Calculated properties

crystal  symmetry  method  result
TaNbO2N2  C2/m  DFT-r2SCAN  ΔEf -2.0 eV/atom
GaAs1−xSbx (x = 0.3125)/Al0.1875Ga0.8125As0.6875Sb0.3125 heterostructure, strained to AlAs (001)  -  HSE06 + spin-orbit coupling  conduction band lineup (Al0.1875Ga0.8125As0.6875Sb0.3125 measured from GaAs0.6875Sb0.3125) 0.168 eV; valence band lineup (GaAs0.6875Sb0.3125 measured from Al0.1875Ga0.8125As0.6875Sb0.3125) 0.0914 eV; calculated band gap of GaAs0.6875Sb0.3125 0.900 eV; calculated band gap of Al0.1875Ga0.8125As0.6875Sb0.3125 1.16 eV
Ba3Ta2O8  R-3m  DFT-r2SCAN  ε_elec from r2SCAN 3.46
Ti5O  C2/c  DFT-r2SCAN  W_adh with Al(001) (DFT, r²SCAN) 3.32 J/m2; r2SCAN wetting ratio with Al(001) 1.55